Calculated properties

r2SCAN meta-GGA run on chalcopyrite cadmium germanium arsenide (110) surface, 4.2 Å film finished: surface energy γ = 0.48 J/m2
r2SCAN meta-GGA run on tetragonal rutile stannic oxide (100) surface, 9.7 Å film finished: conduction band minimum below the vacuum level = 6.21 eV; vs measured: SnO2 (P42/mnm): electron affinity = 4.3 eV